First-principles data

| compound | space group | functional | result |
|---|---|---|---|
| rhombohedral CrS3Ti | R-3, No. 148 | r²SCAN | site-projected magnetic moment of Cr 2.91 Bohr magnetons; site-projected magnetic moment of Ti 0.67 Bohr magnetons; site-projected magnetic moment of S -0.06 Bohr magnetons |
| rhombohedral BaF6MnNa2 | R3, No. 146 | r2SCAN+U | site-projected magnetic moment of Mn 4.27 Bohr magnetons |
| MnCo5 | C2/m | r²SCAN | site-projected magnetic moment of Mn 3.35 Bohr magnetons |
| monoclinic Li3Mn2Se6Zr | C2/m, No. 12 | r²SCAN | site-projected magnetic moment of Mn 4.22 Bohr magnetons; site-projected magnetic moment of Zr 0.06 Bohr magnetons |
| triclinic C16H16CuN2O10 | P-1, No. 2 | r2SCAN+rVV10 | site-projected magnetic moment of Cu 0.68 Bohr magnetons |
| monoclinic Cr2Na3SbTe6 | C2/m, No. 12 | r2SCAN+rVV10 | site-projected magnetic moment of Cr 3.22 Bohr magnetons; site-projected magnetic moment of Sb 0.04 Bohr magnetons |
| monoclinic N4PuSr2U | P2/m, No. 10 | r²SCAN | site-projected magnetic moment of U 1.04 Bohr magnetons; site-projected magnetic moment of Pu 4.20 Bohr magnetons |
| cubic CrSiV6 | Pm-3, No. 200 | r²SCAN | site-projected magnetic moment of V -0.21 Bohr magnetons; site-projected magnetic moment of Cr 1.74 Bohr magnetons |
| trigonal Cl6InLiPa | P-31c, No. 163 | r2SCAN+rVV10 | site-projected magnetic moment of Pa 0.93 Bohr magnetons |
| trigonal Br6KLiNp | P-31c, No. 163 | r2SCAN+U | site-projected magnetic moment of Np 2.99 Bohr magnetons |
| orthorhombic Co2Si | - | r²SCAN | site-projected magnetic moment of Si -0.05 Bohr magnetons |
| rhombohedral Na4S8Sc3U | R-3m, No. 166 | r²SCAN | site-projected magnetic moment of Sc 0.08 Bohr magnetons; site-projected magnetic moment of U 2.31 Bohr magnetons |